{"formula": "Rb6BaCa4Zr3O14", "sg": "C2", "xc": "HSEsol", "calculated E_g (direct) [eV]": 4.67, "ρ [g cm⁻³]": 4.94, "energy relative to competing phases [meV atom⁻¹]": 42}
{"formula": "Ac3BiS3", "sg": "Cc", "xc": "r²SCAN+rVV10", "ΔH_f [eV per atom]": -2.12}
{"formula": "RhIr2", "sg": "Immm", "case": "no spin", "xc": "r2SCAN", "calculated bandgap energy [eV]": 0.00}
{"formula": "spinel GeN4Sn2", "xc": "r²SCAN+rVV10", "shear modulus [GPa]": 137, "modulus of elasticity [GPa]": 337}